* HfO8SiSn2 (I-4m2): HSE06 calculated widest gap near the Fermi level 4.213 eV, calculated gap between filled and empty levels 4.213 eV
* Mg4IrCu2, (0001) film, about 14 Å thick (on the ordered crystal's own axes): WC density of states within about 0.2 eV of the Fermi level 0.560 states/eV per atom
* BaPt2CuAu2 (Cccm): PET-OMAD-S (machine-learned potential) bulk modulus 117 GPa
* CoO2Pt delafossite: MS0 density of states within about 0.4 eV of the Fermi level 0.153 states/eV per atom
* β-Mn-type Al2CMo3: PBEsol+SOC density of states within about 0.4 eV of the Fermi level 0.662 states/eV per atom
* IMo2SSe6Ta2 (Cm), two solute atoms far from each other: rVV10 interaction energy of the pair (negative for attraction) 0.162 eV
* AsTeY2 (C2/m): WC density of states within about 0.4 eV of the Fermi level 0.379 states/eV per atom
* ScBi3Se6 (P21/m), (010) surface, 8.0 Å film: LDA electron affinity 4.68 eV
* MnPd7 (Fm-3m), V_Pd^× center (next to 12 Pd), 32-atom supercell, Pd-rich conditions: r²SCAN (remark: not the ground state) formation energy 1.61 eV
* CrFeCo2 (P4/mmm), neutral Co vacancy, 32-atom cell, from the pure elements: r2SCAN+rVV10 (remark: doubtful: it includes the strain energy of another functional's geometry) formation energy 6.24 eV
* MgSSe3Zn3 (Cm), V_Mg^× center, supercell size: 32 atoms: r²SCAN mean outward shift of the defect site's first shell of neighbours -0.083 Å, largest shift of a host atom 0.210 Å
* I2PSbZn2 (Pm): PBE0 calculated band gap 1.37 eV